rev-vdW-DF2 predicts that a sheet of AsSeCl (space group P2₁/m, monoclinic) (layer count 1) has a ΔEf of -0.38 eV/atom. optB86b-vdW gives Zr₂Ge (space group P-62m, hexagonal) (remark: doubtful: it includes the strain energy of another functional's geometry) a ΔEf of -0.74 eV/atom.